DFT results

compound & space group & system & functional & calculated band gap [eV] \\
\hline
AgYSe2 & P3m1 & - & HSE06@PBE & 1.7 \\
ordered Ge0.125Si0.875 & P-43m & - & GGA-PBEsol & 0.3 \\
InGa3TeSe3 & P3m1 & P = 3 GPa & HSE06+D3(BJ) & 0.5 \\
Ta2NbC3 & Immm & shear strain of +5.4% between the [100] and [010] directions & GGA-PBE & 0.0 \\